Computed values

Calculations on a surface Ru atom (bonded to 6 Al and 4 Ru, and to N of the adsorbate; 0.2 Å above the adsorbate-free surface's top heavy atom) beside intact adsorbed HNEtMe on bare (110) face of RuAl (surface concentration Γ = 1.00 nm⁻²) with RPBE ΔSCF on r2SCAN+rVV10 geometries (remark: its lab check passed, but had no case like this) yield a Ru 3d5/2 BE shift from the substrate signal of 0.17 eV.